According to PBEsol, substitutional Hg on the Al site (Hg_{Al}) in FeCoAl2 (space group P4/mmm, No. 123) (under +2.25% of biaxial strain in the (001) plane, 12.5% Hg) has an a of 2.894 Å, a lattice constant c of 5.706 Å, a ⟨dNN⟩ (dopant site, 14-fold coordination) of 2.696 Å and a change in cell volume per atom of 2.347 %.